Calculated properties

At the r²SCAN+rVV10 level, the reaction GeH3Cl(g) → GeH3* + Cl* (dissociative adsorption) at the two atoms of one dimer (bare Ge and bare Ge) on otherwise H-covered Ge(001)-2×1 (2.56 nm² cell) shows a zero-point vibrational contribution to the activation energy out of the adsorbed precursor state of -0.02 eV, a ΔE_ZPE of the TS with respect to the separated reactants of 0.01 eV, a zero-point vibrational energy (ZPVE) correction to the adsorption energy of the reactant before it reacts of 0.03 eV and a ZPE(product) − ZPE(separated reactants) of 0.01 eV.
According to r²SCAN+rVV10, the reaction O-SiHCl2* + N2O → O-SiCl2(OH)* + N2 (oxidant's insertion; following O-H* + SiHCl3 → O-SiHCl2* + HCl; the grafted Si is bonded to one O of the surface) on α-cristobalite SiO2(101) with 4.9 single silanols per nm² (1.63 nm² cell) has a ZPVE correction to ΔE‡ referenced to the adsorbed reactants of -0.10 eV, a change in zero-point energy from the separated reactants to the transition state of -0.08 eV, a ΔZPE of adsorption prior to reaction of 0.02 eV and a ZPE correction to the reaction energy from separated reactants to separated products of -0.01 eV.